DFT results

V2TaMoS8 (P-6m2), +1.5% biaxial strain in the (0001) plane by DFT-PBEsol → net spin moment 0.14 μB per atom
niobium chromium carbide (Nb3Cr3C4) (P4mm), under 2.5 GPa pressure by DFT-PBEsol (remark: doubtful) → net spin moment 0.08 μB per atom
Se3 Te1 V1 Zr1, freestanding sheet by DFT-r2SCAN → net spin moment 0.22 μB per atom
lead aluminum titanium oxide (PbAl2TiO6) (P-3m1) by DFT-HSE06 → net spin moment 0.03 μB per atom
Co3 Ge1 Pd3 Si2 (Pm), +2.25% shear deformation between [001] and [010] by DFT-PBEsol → net spin moment 0.22 μB per atom
bismuth ruthenium iron oxide (Bi2RuFeO6) (R3), under biaxial strain of -2.4% in the (0001) plane by DFT-PBEsol → net spin moment 0.39 μB per atom
intermetallic MnFePtNi9 (P4mm) by DFT-PBE → net spin moment 0.96 μB per atom
intermetallic MnFePt2 (I-4m2), under uniaxial strain of -1.5% in the [001] direction by DFT-PBEsol → net spin moment 0.12 μB per atom
L12 Ni3Ge (Pm-3m), on the lattice of Ni3Si by DFT-PBE → net spin moment 0.00 μB per atom
LiFeF4 (I41/amd) by PBE+U (remark: not the ground state) → net spin moment 0.83 μB per atom
Ni (Fm-3m) by AM05 → net spin moment 0.65 μB per atom [measured: saturation moment per atom 0.604 μB (extrapolated to 0 K)]
vanadium tin sulfide (VSnS4) (Cmmm), under 0.5 GPa pressure by AM05 → net spin moment 0.17 μB per atom